Simulation summary

crystal	symmetry	case	functional	remark	result
gas-phase silylation Mo((CH3)3CN)2(N(CH3)2)2 + Si2H6 → Mo((CH3)3CN)2(N(CH3)2)(SiH3) + SiH3N(CH3)2	-	-	r2SCAN-D4//ωB97X-D3(BJ)	not checked against measurements	298 K reaction enthalpy -7.4 kJ/mol
cleavage of the Si–O bond by H₃PO₄ in water for the SiF₃-OSi(OH)F₂ cluster model of SiO₂	-	3 added explicit waters, c(etchant) = 1 mol/L, along the associative path	ωB97M-V/C-PCM//B3LYP-D4	this method missed its lab check; the change with temperature is unreliable	log10(k_Eyring/s⁻¹) per bond at 80 °C with 1 mol/L etchant 4.4; log10(k_Eyring/s⁻¹) per bond at 160 °C with 1 mol/L etchant 3.8
gas-phase reaction TaHF4 → TaF3 + HF	-	-	r2SCAN-D4//PBE0-D3(BJ)	not checked against measurements; the saddle lies below the separated products	enthalpy of activation, ΔH‡, at T = 298 K for one step 275.2 kJ/mol
clean Ru(0001) surface	-	reaction CHO2* → H* + CO2 at a full inhibitor layer of HCOOH (bound by HCOOH → CHO2* + ½ H2; 7.6 per nm²), 1.57 nm² supercell	transition-state theory on optB88-vdW//r2SCAN+rVV10	r2SCAN+rVV10 missed its lab check on layers' densities and losses; a higher saddle may lie on the way	log₁₀ of the net reaction rate per surface site (s⁻¹) at 150 °C, side reactions ignored 1.8; log₁₀ of the net reaction rate per surface site (s⁻¹) at 250 °C, side reactions ignored 3.9; log₁₀ of the net reaction rate per surface site (s⁻¹) at 350 °C, side reactions ignored 5.4; log₁₀ of the net reaction rate per surface site (s⁻¹) at 450 °C, side reactions ignored 6.5
gas-phase reaction NbF5(NHMe2) → NbF5 + HNMe2	-	-	a collision-limit estimate on PBE0-D3(BJ)	not checked against measurements	upper bound on log10(k∞/s⁻¹) at 200 °C 4.6; upper bound on log10(k∞/s⁻¹) at 300 °C 7.0; upper bound on log10(k∞/s⁻¹) at 400 °C 8.7
non-crystalline Si₃N₄ with 4.3 surface NH₂ and 4.3 surface NH per square nanometer	-	HfCl4 adsorbed on a full inhibitor layer of CF3COOH (bound by CF3COOH + NH2* → C2O2F3* + NH3; 3.4 per nm²), 1.16 nm² supercell	transition-state theory on ωB97M-V//r2SCAN+rVV10	not checked against measurements; one patch of a glass that a learned potential made; the slab has a lower form; with estimated vibrations	activation energy of non-dissociative desorption at 250 °C (Arrhenius) 1.23 eV; common logarithm of k_des in s⁻¹ for the molecularly adsorbed species leaving intact at 150 °C 4.1; common logarithm of k_des in s⁻¹ for the molecularly adsorbed species leaving intact at 250 °C 7.0; common logarithm of k_des in s⁻¹ for the molecularly adsorbed species leaving intact at 350 °C 8.9
diamond cubic Si	Fd-3m, cubic	substitutional Te (Te_Si), lowest-energy configuration for each charge state	r2SCAN meta-GGA	-	charge-state +1 relaxation volume, Fermi level pinned to the valence band edge 12.8 Å^3; defect relaxation volume in charge state +1 at EF = E_CBM 10.0 Å^3; rate of change of the formation energy with equibiaxial tensile strain in (001), charge +1, Fermi level at the top of the valence band -98 meV/%; dE_f/dε (uniaxial stress ∥ [110], tensile ε > 0, q = +1, EF = E_VBM) -46 meV/%
Lu₃Ir₂Ge₃	Cmcm, orthorhombic	structure optimized with r2SCAN, axes chosen so that c > b > a	HSE06 hybrid DFT	-	Fermi velocity averaged over the Fermi surface 6.04 ×10⁵ m/s
Ni at the Σ9 (114)[1-10] symmetric tilt grain boundary in bcc Mo	-	substitutional at Mo site, 1.19 solute atoms/nm²	PBEsol + Landauer transport	the same calculation in r2SCAN missed its lab check on pure metals' clean boundaries	impurity-induced excess boundary resistance (resistance × area) -0.008 fΩ m²; RA 0.833 fΩ m²; 1 − T̄ (T̄ = mean electron transmission probability) 51.4 %; areal Landauer conductance 0.6169 ×10¹⁵ S/m²
aqueous conversion of [Cu(C2H4NO2)(H2O)] (distorted T-shaped, singlet, ligand bound by 1 amine N and 1 carboxyl O) to [Cu(C2H4NO2)(H2O)3] (seesaw, singlet, ligand bound by 1 amine N)	-	balanced by liquid water; ligand, in any protonation state: glycinate	r2SCAN-D4/SMD//B3LYP-D4 with no outer waters	not checked against measurements	standard free energy change ΔG° at 25 °C 19.6 kJ/mol
clean Rh(111) surface	-	C atom (bonded to H, O and 2 C) of intact adsorbed iPrOH, coverage 1.01 × 10¹⁴ cm⁻²	r2SCAN on r2SCAN+rVV10 geometries	-	atoms-in-molecules (AIM) charge on C in the ground state 0.46 e; net Bader charge of the core-ionized carbon atom, core-hole charge included -0.62 e; Bader electrons gained by the adsorbate upon core-hole creation (overestimates the charge transfer) 0.39
amorphous Ga-Zn oxide (Ga:Zn = 1:1)	-	O atom (neighbours Ga at 1.85 Å (which has 4 O), Ga at 1.92 Å (4 O), Ga at 2.01 Å (5 O), Zn at 2.22 Å (4 O); 2.58 Å from the defect) at an O vacancy (charge +2; the missing O was bonded to 1 Ga and 3 Zn; nearest metals Ga at 2.1 Å, Zn at 2.2 Å, Zn at 2.2 Å, Zn at 2.2 Å and Ga at 3.0 Å)	LAK ΔSCF on r2SCAN geometries	not checked against measurements; a learned potential made the glass; includes a lasting rearrangement of the glass; without the cell's charged background, about 0.2 eV higher per unit of positive charge	O 1s core-level binding energy shift relative to the O average in the defect-free film 0.71 eV
gaseous GaCl2(SMe)⁺	-	doublet, cation of: dichloro(methanethiolato)gallium	ωB97X-D3(BJ)	-	zero-point vibrational energy (ZPVE) 1.116 eV; ω_min (harmonic) 21 cm^-1; maximum harmonic vibrational wavenumber 3199 cm^-1
OH-terminated amorphous TiO₂ (4.1 OH nm⁻²)	-	reaction O-H* + HfCl4 → O-HfCl3* + HCl at a full inhibitor layer of pyridine (bound by pyridine + H* → C5H6N*; 1.4 per nm²), less one molecule per cell,, 1.46 nm² supercell, gas pressure 10 Pa	transition-state theory on r2SCAN+rVV10	not checked against measurements; one patch of a glass that a learned potential made; with estimated vibrations	250 °C desorption rate constant of the gaseous product, as log10(k/s⁻¹) 12.2; base-10 logarithm of the reactive sticking coefficient, 250 °C 0.0
amorphous InGaZnO₄ with a low mass density of 4.75 g cm⁻³	-	O atom (bonded to 3 In and 1 Zn; 2.93 Å from the defect) at an O vacancy holding one H (charge +1; as H on metal; the missing O was bonded to 2 In and 1 Ga; nearest metals Ga at 1.8 Å, In at 2.3 Å, In at 2.7 Å, Zn at 3.2 Å and In at 3.5 Å)	HSE06 on r2SCAN geometries	such values missed their lab check; a learned potential made the glass	nuclear quadrupole coupling constant C_Q of ¹⁷O 2.36 MHz
rutile TiO2 with 2 Al for Ti and 1 O vacancy in 16 formula units	-	lowest arrangement found, (101) film strained 50% of the way to the lattice of RuO2, space group P1, the ideal rutile cell's axes	DFT (PBEsol)	not checked against measurements; the rutile cell can't hold a distortion that may lower it; for one orientation of the dopants; the cell is polar, so this may be a frozen ferroelectric's response; undoped rutile TiO2 comes out much too soft; includes local shifts around the defects	ionic dipole moment per unit volume from formal charges 8.9 μC/cm2